Computed values

1. LiTiO2 [I41/amd, #141]: r2SCAN+rVV10 (remark: the magnetic order is undecided) largest atomic moment 0.26 μB, magnetisation 0.00 T, size of the spin polarisation at Fermi level 0.00 %, lead of parallel spins over the best other order -3 meV per magnetic atom
2. Y5SbTe4 [I4/mmm, #139]: G0W0 from r2SCAN lifetime of electrons at 2 eV by G0W0 3.9 fs, inelastic mean free path of electrons at 2 eV by G0W0 1.4 nm, inelastic mean free path of electrons at 5 eV by G0W0 0.6 nm, lifetime of holes at 2 eV by G0W0 11.3 fs, inelastic mean free path of holes at 2 eV by G0W0 5.7 nm